Within TASK, a twofold-coordinated N with a dangling bond (bonded to two Si) near the Si3N4/Si(001) interface (d_int = 0.1 Å (in a-Si3N4, from interface #2)) (remark: one site in one model; one charge is only metastable; the same calculation in HSE06 missed its lab check) is found to have an ε(+1/0) − E_VBM, Si of -1.95 eV.
Ru4 cluster adsorbed on clean TaC(100) (no reaction with the surface) was studied in DFT (PBEsol) (remark: the same calculation in r2SCAN+rVV10 missed its lab check; its magnetic state differs between methods), where its energy of the heaped or upright form less the flat-lying form equals 1.18 eV.
Within r2SCAN + harmonic transition-state theory, interstitial O diffusion in NbAl3 (niobium trialuminide) [No. 139] (direction of highest diffusivity, in the (001) plane, exposed to O2 at 1 bar, treated as a dilute solid solution with no compound precipitation) (remark: not checked against measurements; beyond the dilute limit, so only a formal value) is found to have a log10 permeability in atoms/(m·s) at 100 °C of 31.2, a log10 permeability in atoms/(m·s) at 400 °C of 25.1 and a log10 permeability in atoms/(m·s) at 800 °C of 22.4.
a parallel bilayer of HfSe2 on GaSe in AbbA AbC stacking (stacking listed bottom to top, anions in uppercase, layers strained to a common in-plane lattice constant) was studied in optB86b-vdW (remark: not checked against measurements; sensitive to the choice of valence shells), where its energy difference from the AbbA BcA-stacked bilayer equals 75.22 meV per unit cell and its interlayer gap Δz between the interfacial atomic planes equals 3.730 Å.